[r2SCAN with half a core hole] amorphous InGaZnO4 with a low mass density of 5.24 g cm⁻³, O atom (neighbours Ga at 1.83 Å (which has 4 O), Ga at 1.83 Å (4 O), Zn at 2.03 Å (4 O)), pristine, quenched model 4, 1 eV broadening, energies calibrated against the measured ZnO peak (remark: such values missed their lab check; a learned potential made the glass): O K-edge absorption onset at a cross section of 0.25 Mb = 532.37 eV, centroid energy of the O K-edge absorption spectrum between 528 and 548 eV = 539.27 eV, E_peak (O K-edge XAS, peak 1 of 2) = 536.7 eV, position of the 2nd of 2 oxygen K-edge absorption peaks = 538.4 eV
[LAK with a full core hole on r2SCAN geometries] amorphous mixed oxide of indium, gallium and zinc in the atomic proportions 1:1:2, O atom (of a hydroxyl; neighbours Zn at 2.03 Å (which has 4 O), Zn at 2.07 Å (4 O), In at 2.27 Å (6 O); H at 0.988 Å; 0.99 Å from the defect) at interstitial H (charge +1; as a hydroxyl; nearest metals Zn at 2.2 Å, Zn at 2.5 Å, Zn at 2.5 Å, In at 2.7 Å and Zn at 3.1 Å), smeared by 1 eV, energy axis anchored to the peak position measured for ZnO (remark: such values missed their lab check; a learned potential made the glass): O K-edge absorption onset at a cross section of 0.25 Mb = 534.02 eV, centroid energy of the O K-edge absorption spectrum between 528 and 548 eV = 539.08 eV, energy of the sole O K-edge XANES peak = 536.1 eV
[r2SCAN with a full core hole] amorphous In-Ga oxide (In:Ga = 1:1), O atom (neighbours Ga at 1.82 Å (which has 4 O), In at 2.08 Å (5 O), In at 2.15 Å (6 O)), defect-free, quenched sample 1, 1 eV broadening, energy scale calibrated to ZnO's measured peak (remark: such values missed their lab check; a learned potential made the glass): O K-edge absorption onset at a cross section of 0.25 Mb = 531.93 eV, centroid energy of the O K-edge absorption spectrum between 528 and 548 eV = 538.73 eV, E_peak (O K-edge XAS, peak 1 of 4) = 533.7 eV, position of the 2nd of 4 oxygen K-edge absorption peaks = 536.6 eV, O K-edge XAS peak energy E_peak (3rd of 4) = 541.6 eV, location of the 4th of 4 maxima in the O K-edge absorption cross-section = 545.9 eV
[r2SCAN with half a core hole] non-crystalline In-Zn oxide of metal composition In:Zn = 1:3, O atom (neighbours Zn at 1.93 Å (which has 4 O), Zn at 1.98 Å (4 O), Zn at 2.00 Å (5 O), Zn at 2.18 Å (5 O)), pristine, quenched model 2, 1 eV broadening, energies calibrated against the measured ZnO peak (remark: such values missed their lab check; a learned potential made the glass): O K-edge absorption onset at a cross section of 0.25 Mb = 531.65 eV, centroid energy of the O K-edge absorption spectrum between 528 and 548 eV = 538.60 eV, E_peak (O K-edge XAS, peak 1 of 2) = 534.8 eV, position of the 2nd of 2 oxygen K-edge absorption peaks = 537.2 eV
[r2SCAN with a full core hole] amorphous mixed oxide of indium, gallium and zinc in the atomic proportions 3:1:2, O atom (neighbours Zn at 1.96 Å (which has 5 O), In at 2.05 Å (5 O), In at 2.07 Å (5 O)), pristine, quenched model 4, 1 eV broadening, energies calibrated against the measured ZnO peak (remark: such values missed their lab check; a learned potential made the glass): O K-edge absorption onset at a cross section of 0.25 Mb = 531.02 eV, centroid energy of the O K-edge absorption spectrum between 528 and 548 eV = 538.52 eV, E_peak (O K-edge XAS, peak 1 of 3) = 532.2 eV, position of the 2nd of 3 oxygen K-edge absorption peaks = 534.7 eV, O K-edge XAS peak energy E_peak (3rd of 3) = 539.8 eV
[LAK with a full core hole on r2SCAN geometries] amorphous In-Ga-Zn oxide (In:Ga:Zn = 5:1:3), O atom (neighbours Zn at 1.91 Å (which has 4 O), In at 2.10 Å (5 O), Zn at 2.19 Å (5 O), In at 2.34 Å (6 O)), defect-free, quenched sample 4, 1 eV broadening, energy scale calibrated to ZnO's measured peak (remark: such values missed their lab check; a learned potential made the glass): O K-edge absorption onset at a cross section of 0.25 Mb = 531.30 eV, centroid energy of the O K-edge absorption spectrum between 528 and 548 eV = 538.41 eV, E_peak (O K-edge XAS, peak 1 of 4) = 534.2 eV, position of the 2nd of 4 oxygen K-edge absorption peaks = 539.2 eV, O K-edge XAS peak energy E_peak (3rd of 4) = 541.9 eV, location of the 4th of 4 maxima in the O K-edge absorption cross-section = 543.7 eV
[r2SCAN with half a core hole] glassy Ga2O3, O atom (neighbours Ga at 1.81 Å (which has 5 O), Ga at 1.90 Å (6 O), Ga at 2.23 Å (5 O)), pristine, quenched model 3, 1 eV broadening, energies calibrated against the measured ZnO peak (remark: such values missed their lab check; a learned potential made the glass): O K-edge absorption onset at a cross section of 0.25 Mb = 532.26 eV, centroid energy of the O K-edge absorption spectrum between 528 and 548 eV = 539.29 eV, E_peak (O K-edge XAS, peak 1 of 4) = 534.0 eV, position of the 2nd of 4 oxygen K-edge absorption peaks = 537.1 eV, O K-edge XAS peak energy E_peak (3rd of 4) = 540.0 eV, location of the 4th of 4 maxima in the O K-edge absorption cross-section = 542.2 eV
[r2SCAN with a full core hole] non-crystalline In-Zn oxide of metal composition In:Zn = 1:1, O atom (neighbours In at 2.08 Å (which has 5 O), In at 2.11 Å (5 O), In at 2.28 Å (6 O), In at 2.49 Å (6 O)), pristine, quenched model 1, 1 eV broadening, energies calibrated against the measured ZnO peak (remark: such values missed their lab check; a learned potential made the glass): O K-edge absorption onset at a cross section of 0.25 Mb = 531.27 eV, centroid energy of the O K-edge absorption spectrum between 528 and 548 eV = 538.12 eV, E_peak (O K-edge XAS, peak 1 of 4) = 532.9 eV, position of the 2nd of 4 oxygen K-edge absorption peaks = 535.1 eV, O K-edge XAS peak energy E_peak (3rd of 4) = 537.9 eV, location of the 4th of 4 maxima in the O K-edge absorption cross-section = 539.9 eV
[LAK with a full core hole on r2SCAN geometries] amorphous mixed oxide of indium, gallium and zinc in the atomic proportions 1:1:4, hydroxyl's O at interstitial H (charge +1) (remark: such values missed their lab check; a learned potential made the glass; some sites include a lasting rearrangement of the glass): average K-edge X-ray absorption threshold of the 3 oxygen sites bound to 3 Zn, taken where the cross section reaches 0.25 Mb with 1 eV broadening and calibration against the measured peak of ZnO = 533.72 eV, site-averaged O K-edge XANES centroid (15 sites, range 528–548 eV, broadening 1 eV, aligned to the experimental ZnO peak) = 539.47 eV, spectral centre of mass of the O K-edge absorption (528 to 548 eV, 1 eV smearing, calibrated using the measured peak of ZnO, minimum among 15 sites) = 539.20 eV, highest O K-edge XAS centroid among 15 sites (528–548 eV window, 1 eV broadening, aligned to the experimental peak of ZnO) = 539.86 eV, 1σ spread of the O K-edge absorption centroid over 15 sites = 0.20 eV, centre of gravity of the oxygen K-edge absorption spectrum in the range 528–548 eV (broadened by 1 eV, calibrated to the experimental ZnO peak), mean for the 3 sites with 1 Ga and 2 Zn nearest neighbours = 539.64 eV